Task: estimate the GGA-PBEsol result for Ti2ZrBa3O9 (Amm2, orthorhombic) (6 GPa).
Answer: volume 12.8 Å^3/atom

Task: estimate the GGA-PBEsol result for NiIrFeNb (Pmmm, orthorhombic) (parallel spins).
Answer: D(E) averaged from about 0.4 eV below to about 0.4 eV above E_F 0.654 states/eV per atom, spin polarization P close to the Fermi level -36.89 % and maximum local spin moment 1.717 μ_B

Task: estimate the PBEsol+D3 result for AsSeBr (P63mc).
Answer: harmonic mean of the directional hole effective masses 0.640 m_0, G_H 20.30 GPa, Hill Young's modulus E_H 51.19 GPa, stiffness matrix element C11 82.98 GPa and stiffness matrix element C12 30.11 GPa

Q: What does GGA-PBEsol give for Sn3Au3CuAg (P3m1, trigonal) (ε_biax = -1.5% in the (10-10) plane)?
A: The volume is 20.6 Å^3/atom.